## cubic CuAg3Br4 (space group P-43m, cubic)
PBEsol results
volume: 27 Å³/atom

## ZrTiN2 (space group Pmmn), neutral N vacancy (next to 2 Ti and 4 Zr), 32-atom cell, from the pure elements
PBEsol results
remark: doubtful: it includes the strain energy of another functional's geometry
formation energy: 3.3 eV

## orthorhombic Ga3PAs2 (space group Pmn2_1, orthorhombic), (100) surface plane, 7.9 Å film
PET-MAD-S 1.6+D3(BJ) (machine-learned potential) results
surface energy: 0.9 J/m2

## hexagonal Ti4AlGeC2 (space group P-6m2, hexagonal), neutral Al_Ge, under -1.2% of biaxial strain in the (0001) plane (on the ordered crystal's own axes), 32-atom cell, from the pure elements
LAK results
remark: doubtful: it includes the strain energy of another functional's geometry
formation energy: 0.1 eV